DFT results

Q: What does DFT (r2SCAN) give for Au4Mn2Li3 (space group C2/m) (remark: doubtful: it includes the strain energy of another functional's geometry)?
A: The enthalpy of formation is -0.35 eV atom⁻¹.

Q: What does PET-OMat-S (machine-learned potential) give for tetragonal Fe7Ir (space group P4/mmm, tetragonal)?
A: The isotropic shear modulus μ (Hill approximation) is 84.67 GPa, the isotropic Young's modulus in the Voigt–Reuss–Hill (VRH) scheme is 213.0 GPa, the elastic modulus C11 is 269.6 GPa, the elastic modulus C12 is 57.39 GPa, the elastic modulus C13 is 107.6 GPa and the elastic modulus C33 is 237.0 GPa.

Task: estimate the GFN1-xTB (tight binding) result for rhombohedral W6AgSe8 (space group R-3, rhombohedral) (remark: without LO-TO splitting).
Answer: highest Γ-point phonon frequency 293 cm⁻¹

Q: What does DFT-LDA give for orthorhombic Mn2FePb3 (space group Cmmm, orthorhombic)?
A: The frequency of the lowest Γ-point optical mode (negative values denote imaginary frequencies) is 70.56 cm⁻¹.